First-principles data

According to r2SCAN+rVV10, YbSiBr6 (P1) (remark: the magnetic order is undecided) has a magnetic moment per atom of 0.06 μB/atom.
At the r²SCAN level, TiLi6Si (Pmn21) (remark: the magnetic order is undecided) shows a magnetic moment per atom of 0.00 μB/atom.
According to HSE, Sn2Cs4Ge7 (Fmm2) has a magnetic moment per atom of 0.00 μB/atom.
According to r²SCAN, InScN2 (Fd-3m) has a magnetic moment per atom of 0.00 μB/atom.